| Compound | Space group | System | Theory | Vacuum work function [eV] |
|---|---|---|---|---|
| Bi3Te4 | R-3m | (0001) surface | r2SCAN+D4 | 4.38 |